Within rev-vdW-DF2, MoBr4 on the (110) surface of molybdenum (remark: this method missed its lab check on binding energies; some starts fell apart, so it may be short-lived) is found to have a ΔG_ads (harmonic approximation, 200 °C, 10 Pa) of -4.94 eV, a ΔG_ads (harmonic approximation, 300 °C, 10 Pa) of -4.66 eV and a ΔG_ads (harmonic approximation, 400 °C, 10 Pa) of -4.37 eV.